Simulation summary

Crystal, Space group, Case, Method, Remark, Result
MoW3, P4/mmm, -, r²SCAN, -, "density of states within about 0.2 eV of the Fermi level 0.442 states/eV per atom; mean Fermi velocity 5.909 10⁵ m/s; Drude plasma energy (mean over directions) 7.199 eV; Drude plasma energy (in the basal plane) 7.205 eV; Drude plasma energy (along c) 7.185 eV; resistivity times mean free path, ρλ (mean over directions) 8.857 10⁻¹⁶ Ω m²"
dinickel boride, I4/mcm, -2% biaxial strain in the (001) plane, rev-vdW-DF2, -, density of states within about 0.2 eV of the Fermi level 0.556 states/eV per atom
LaPdGe2Si, I4mm, +2% biaxial strain in the (100) plane, r²SCAN, -, calculated band gap 0.00 eV
NbMn, Pm-3m, -, GGA-PBEsol, -, volume 13.9 Å³/atom
TaVWRu, P4mm, -, HSE, -, volume 15.0 Å³/atom
ZrScRh10, C2/m, -0.75% uniaxial strain along [100], r²SCAN, without LO-TO splitting, top optical phonon 250 cm-1
Ag2HgSe4, I4_1/a, -, r²SCAN, -, volume 23.7 Å³/atom
In2GaAlAs4, R3m, -, PET-OMAD-S (machine-learned potential), -, energy of formation -0.26 eV/atom
Ti2VGe2Si4, C222, -, rVV10, -, volume 14.6 Å³/atom
Cs2Rb2Au2HCl, P2/m, -, HSE, -, density 4.297 g/cm³; mean distance to the nearest neighbour 3.381 Å; lattice constant a 8.525 Å; lattice constant b 4.820 Å; lattice constant c 8.672 Å; β of the conventional cell 109.9 °
KCuAgBiCl6, R3, -, vdW-DF-cx, doubtful: it relaxed to a cell whose proportions differ from the given one's by over 8%, volume 27.7 Å³/atom
CoNiB2, Amm2, at 12 GPa, GGA-PBEsol, -, phonon-limited resistivity at 300 K 13.5 μΩ cm
RbMgSbBr6, P312, -, PET-OMat-S (machine-learned potential), -, volume 38.6 Å³/atom
CuAu-ordered Al0.5Ga0.5N, -, 1 + 1 superlattice, DD-r²SCANH, -, calculated band gap 4.80 eV
YAuP, P-6m2, -, DFT-LDA, -, energy of formation -1.05 eV/atom
TaZr4TiN6, P4mm, -, PET-OMat-S (machine-learned potential), -, volume 11.5 Å³/atom